At the AMSET without the carriers' screening of phonons (r²SCAN's bands fitted to HSE06's, with spin-orbit coupling) level, silicon monotelluride (SiTe) [Cmc21] shows a Seebeck coefficient with 10¹⁹ holes per cm³ at 600 K by AMSET of 498 μV/K, a rate at which polar phonons scatter holes in the pure crystal at 600 K of 79.4 per ps, a share of polar phonons in the pure crystal's scattering of holes at 600 K of 79 % and a conductivity with 10¹⁹ holes per cm³ at 600 K by AMSET of 30 S/cm.